Computed values

With SevenNet-0 (machine-learned potential), we obtain for RhRuTi$_{4}$ (P4/mmm) a lowest q = 0 optical phonon frequency ν$_{opt}$ (minus sign if imaginary) of 58.50 cm-1.
Calculations on CuIrFe$_{4}$Ge$_{2}$ (P$\bar{4}$m2) with MACE-MPA-0 (machine-learned potential) yield a lowest q = 0 optical phonon frequency ν$_{opt}$ (minus sign if imaginary) of 86.47 cm-1.
Calculations on Ru$_{3}$Ti$_{2}$Zr$_{2}$N$_{7}$ (R3m) with PET-OMat-S (machine-learned potential) yield a lowest q = 0 optical phonon frequency ν$_{opt}$ (minus sign if imaginary) of 77.38 cm-1.
With DFT-PBEsol, we obtain for HfFe4Ag (F-43m) a lowest q = 0 optical phonon frequency ν$_{opt}$ (minus sign if imaginary) of 152.2 cm-1.
With DFT-PBEsol, we obtain for InCuIrTa (F$\bar{4}$3m) a lowest q = 0 optical phonon frequency ν$_{opt}$ (minus sign if imaginary) of 106.1 cm-1.
With rev-vdW-DF2, we obtain for ordered In$_{0.5}$Al$_{0.5}$Sb (R3m) (under biaxial strain of -1% in the (0001) plane) a lowest q = 0 optical phonon frequency ν$_{opt}$ (minus sign if imaginary) of 37.83 cm-1.
Calculations on ordered Ba$_{0.5}$Ca$_{0.5}$TiO$_{3}$ (Pmm2) (in the unit cell of BaSrTi$_{2}$O$_{6}$) with MACE-MPA-0+D3(BJ) (machine-learned potential) yield a lowest q = 0 optical phonon frequency ν$_{opt}$ (minus sign if imaginary) of -63.22 cm-1.
With SevenNet-0 (machine-learned potential), we obtain for ordered Sr$_{0.5}$Ca$_{0.5}$Co$_{4}$Sn$_{2}$ (I422) a lowest q = 0 optical phonon frequency ν$_{opt}$ (minus sign if imaginary) of 46.86 cm-1.